First-principles data

Sc4SnTe4 (scandium tin telluride) (C2/m, No. 12); r2SCAN+rVV10; wavelength (dip in reflectance): 550 nm; reflectance (dip in reflectance): 37 %
CsTlSb (cesium thallium antimonide) (P-1, No. 2); r2SCAN+rVV10; wavelength (dip in reflectance): 700 nm; reflectance (dip in reflectance): 31 %
Ac1 Ir1 O1 Sb1 (P4/nmm, No. 129); DFT (r2SCAN); wavelength (dip in reflectance): 460 nm; reflectance (dip in reflectance): 26 %
La3Rh2IrSn3 intermetallic (P-62m, No. 189); DFT (r2SCAN); wavelength (dip in reflectance): 600 nm; reflectance (dip in reflectance): 46 %
Y8As3Se5 (R-3m); DFT (r2SCAN); wavelength (dip in reflectance): 600 nm; reflectance (dip in reflectance): 5 %
SmNiGa (Pnma); DFT (r2SCAN); wavelength (dip in reflectance): 400 nm; reflectance (dip in reflectance): 44 %
La3CoBi (Pm-3m); r2SCAN+rVV10; wavelength (dip in reflectance): 650 nm; reflectance (dip in reflectance): 40 %
Cr7Se8 (chromium selenide) (C2/m, No. 12); DFT (r2SCAN); wavelength (dip in reflectance): 520 nm; reflectance (dip in reflectance): 19 %
LaZr3N4 (P63/mmc); DFT (r2SCAN); wavelength (dip in reflectance): 450 nm; reflectance (dip in reflectance): 10 %
Au2PdSn (F-43m); DFT (r2SCAN); wavelength (dip in reflectance): 660 nm; reflectance (dip in reflectance): 49 %
Heusler DyCu2In; DFT (r2SCAN); wavelength (dip in reflectance): 440 nm; reflectance (dip in reflectance): 41 %
LaZrTiIr2 intermetallic (I-4m2, No. 119); DFT (r2SCAN); wavelength (dip in reflectance): 460 nm; reflectance (dip in reflectance): 42 %
Sr3Ni2Ge4 (strontium nickel germanide) (C2/m, No. 12); DFT (r2SCAN); wavelength (dip in reflectance): 470 nm; reflectance (dip in reflectance): 36 %
MnRh3 intermetallic (Pm-3m, No. 221); DFT (r2SCAN); wavelength (dip in reflectance): 410 nm; reflectance (dip in reflectance): 66 %
Y6Rh2Al intermetallic (Immm, No. 71); DFT (r2SCAN); wavelength (dip in reflectance): 620 nm; reflectance (dip in reflectance): 52 %
La3TiAs5 (lanthanum titanium arsenide) (P63/mcm, No. 193); DFT (r2SCAN); wavelength (dip in reflectance): 430 nm; reflectance (dip in reflectance): 39 %
YNiZnGa2 intermetallic (I-4m2, No. 119); DFT (r2SCAN); wavelength (dip in reflectance): 570 nm; reflectance (dip in reflectance): 38 %
Ti2VCu intermetallic (P4/mmm, No. 123); DFT (r2SCAN); wavelength (dip in reflectance): 460 nm; reflectance (dip in reflectance): 45 %
LiEuGe2 (lithium europium germanide) (Pnma, No. 62); DFT (r2SCAN); wavelength (dip in reflectance): 620 nm; reflectance (dip in reflectance): 36 %
Sc2WFe3 intermetallic (P63/mmc, No. 194); DFT (r2SCAN); wavelength (dip in reflectance): 460 nm; reflectance (dip in reflectance): 48 %
LaYPdAu intermetallic (F-43m, No. 216); DFT (r2SCAN); wavelength (dip in reflectance): 650 nm; reflectance (dip in reflectance): 35 %
C1 La3 O2 (Immm, No. 71); DFT (r2SCAN); wavelength (dip in reflectance): 400 nm; reflectance (dip in reflectance): 16 %
Zr2Pd4Pt intermetallic (C2/m, No. 12); DFT (r2SCAN); wavelength (dip in reflectance): 580 nm; reflectance (dip in reflectance): 46 %
Y2Cu2Zn15 (R-3m); DFT (r2SCAN); wavelength (dip in reflectance): 560 nm; reflectance (dip in reflectance): 51 %